Calculated properties

A (111)-oriented surface of Hf3NbH8 (Pm-3m, #221) was studied in r2SCAN, where its vacuum work function equals 4.0 eV.
Within r2SCAN, Al6B (Cmcm, #63) is found to have a heat of formation of 0.0 eV/atom.
Within r2SCAN, Al3NbO6 (Cm, #8) (non-spin-polarized) is found to have an average volume per atom of 10 Å3/atom.
Within r2SCAN+rVV10, W2Te3 (P4/nmm, #129) is found to have a heat of formation of 0.2 eV/atom.
Within r2SCAN, RbNaCoMnSe3 (P2_12_12_1, #19) is found to have an average volume per atom of 26 Å3/atom.
Ca2RuO5 (P2_12_12_1, #19) was studied in PET-OMat, harmonic, on a structure that the potential relaxed and DFT didn't, where its wavenumber of the lowest-lying q = 0 optical phonon computed with an ML potential (negative for an unstable mode) equals 65 cm-1, its maximum phonon frequency at Γ from a machine-learned interatomic potential (no NAC) equals 705 cm-1, its MLIP-predicted frequency of the softest cell-doubling mode (negative for an unstable mode) equals -18 cm-1, its most negative phonon frequency (MLIP, 0 if no imaginary modes) equals -18 cm-1 and its MLIP maximum phonon frequency equals 707 cm-1.
Within r2SCAN, In3SnGeBiAs2 (R3m, #160) is found to have a bulk modulus K of 49 GPa.
Within r2SCAN+rVV10, GeWTe3 (P312, #149) is found to have an average volume per atom of 27 Å3/atom.
Li3In2Se4F (P21) was studied in r2SCAN, where its net spin moment equals 0.0 Bohr magnetons per atom.
La3AlO (Pm-3m, #221) was studied in SCAN, where its net spin moment equals 0.0 Bohr magnetons per atom.
gamma-CuI (F-43m) was studied in HSE06, where its theoretical lowest direct bandgap equals 2.68 eV. Experiment gives it a band gap of 3.06 eV (sphalerite, 298 K).
Within r2SCAN, Mn3RuSi (R3m, #160) is found to have a shear modulus μ of 38 GPa and a Young's modulus E of 104 GPa.
Within G₀W₀@HSE06 with spin-orbit coupling, CuPt-ordered In2SbAs (start: HSE06) is found to have an energy margin of the topological classification (G0W0) of 0.20 eV, a signed inversion gap at the G0W0 level (negative when bands are inverted) of -0.51 eV and a lasting inversion energy from one-shot GW of -0.20 eV.
W2MoN6 (I4_1/amd, #141) was studied in HSE06, where its theoretical E_g equals 1.1 eV.
AgMg2F6 (C2/m, #12) was studied in r2SCAN, where its crystal density equals 4.11 g/cc, its energy above the lowest-energy combination of other phases equals 63 meV per atom and its cohesive energy E_c equals 4.22 eV/atom.
YMg3AsP2 (P3m1, #156) was studied in r2SCAN+rVV10, where its average volume per atom equals 21 Å3/atom.